Calculations on orthorhombic Hf3Rh (space group Cmcm) with mBEEF yield a formation energy of -0.44 eV per atom. With r2SCAN meta-GGA, we obtain for cubic YCdAl4 (space group F-43m) a density of states within about 0.2 eV of the Fermi level of 0.652 states/eV per atom. With GGA-PBEsol, we obtain for cubic BaSrScTiO6 (space group F-43m) a density of states within about 0.2 eV of the Fermi level of 0.611 states/eV per atom. Calculations on monoclinic NbRh2Al5 (space group Cm) with PET-OMAD-S (machine-learned potential) yield a volume of 14.8 Å³ per atom. Calculations on orthorhombic LaYbSe2S (space group Cmc2_1) (ε_[010] = +2.25%, uniaxial) with r2SCAN meta-GGA (remark: 4f levels left out) yield a hole mass (harmonic mean over directions) of 0.520 m_e, an energy relative to the unstrained cell of 2.592 meV/atom and a uniaxial stress, positive in tension of 1.473 GPa. With DFT-LDA, we obtain for cubic TaCoNiAl (space group F-43m) a density of states within about 0.2 eV of the Fermi level of 0.960 states/eV per atom and a mean Fermi velocity of 2.261 10⁵ m/s. Calculations on rhombohedral Cu2MoBr6 (space group R-3) with SOGGA (remark: doubtful: it includes the strain energy of another functional's geometry) yield a formation energy of -0.49 eV per atom. Calculations on rhombohedral Hg2Be3Se5 (space group R3m) with SCAN+rVV10 (remark: doubtful: the gap is so narrow that the bands may be crossed or inverted) yield a computed smallest direct gap of 0.144 eV. With GGA-PBEsol, we obtain for orthorhombic Ni2Co7 (space group Immm) (under biaxial strain of +2% in the (100) plane) a computed band gap of 0.00 eV. With GGA-PBEsol, we obtain for MgCd2Y3Au2Ag (space group Amm2) (Amm2 order with 33% unlike pairs) a volume of 22.0 Å³ per atom. With HSE06 hybrid DFT, we obtain for Nb11Ta (space group Cmmm) (at 3 GPa) a volume of 17.6 Å³ per atom. Calculations on tetragonal CsNa2NbO4 (space group I-42m) with optB88-vdW yield a formation energy of -2.50 eV per atom. With MACE-MPA-0 (machine-learned potential), we obtain for HgCd3Se2Te2 (space group R3m) (remark: without LO-TO splitting) a highest zone-center phonon frequency of 176 cm⁻¹. With RPA@r2SCAN, we obtain for trigonal PbHgSSe (space group P3m1) (remark: doubtful: it includes the strain energy of another functional's geometry) a formation energy of -0.27 eV per atom. Calculations on trigonal Li2GeF6 (space group P321) with SCAN (remark: doubtful) yield a hole mass (harmonic mean over directions) of 5.579 m_e. Calculations on triclinic Au2AlGaSSe3 (space group P1) (lattice parameters set to Ag2AlGaSSe3 values) with rSCAN yield a computed band gap of 1.84 eV.